Computed values

formula, symmetry, method, result
YRhIrGe2, P4/nmm, r2SCAN, "ε″ (interband, 0.5 eV) 55; ε″ (interband, 0.75 eV) 45; ε″ (interband, 1 eV) 34; ε″ (interband, 1.25 eV) 17; ε″ (interband, 1.5 eV) 18; ε″ (interband, 2 eV) 14"
ordered Sr0.75Ca0.25Au, "Im-3m, cubic", r2SCAN, "ε″ (interband, 0.5 eV) 13; ε″ (interband, 0.75 eV) 5.6; ε″ (interband, 1 eV) 4.6; ε″ (interband, 1.25 eV) 4.5; ε″ (interband, 1.5 eV) 4.5; ε″ (interband, 2 eV) 4.0"
GaPd2, "Pnma, orthorhombic", r2SCAN, "ε″ (interband, 0.5 eV) 63; ε″ (interband, 0.75 eV) 37; ε″ (interband, 1 eV) 28; ε″ (interband, 1.25 eV) 33; ε″ (interband, 1.5 eV) 30; ε″ (interband, 2 eV) 18"
Cu3SiO4, I-42m, r2SCAN, "ε″ (interband, 3 eV) 0.62; ε″ (interband, 5 eV) 1.6"
Ir5MoNb4, "P4/mmm, tetragonal", r2SCAN, "ε″ (interband, 0.5 eV) 38; ε″ (interband, 0.75 eV) 26; ε″ (interband, 1 eV) 18; ε″ (interband, 1.25 eV) 13; ε″ (interband, 1.5 eV) 16; ε″ (interband, 2 eV) 27"
PtLi, "P-6m2, hexagonal", r2SCAN, "ε″ (interband, 0.5 eV) 26; ε″ (interband, 0.75 eV) 22; ε″ (interband, 1 eV) 15; ε″ (interband, 1.25 eV) 11; ε″ (interband, 1.5 eV) 9.2; ε″ (interband, 2 eV) 6.3"
TiCrRhZn, F-43m, r2SCAN, "ε″ (interband, 3 eV) 21; ε″ (interband, 5 eV) 7.8"
Pt2MgSc2, "Immm, orthorhombic", r2SCAN, "ε″ (interband, 0.5 eV) 31; ε″ (interband, 0.75 eV) 26; ε″ (interband, 1 eV) 28; ε″ (interband, 1.25 eV) 25; ε″ (interband, 1.5 eV) 19; ε″ (interband, 2 eV) 14"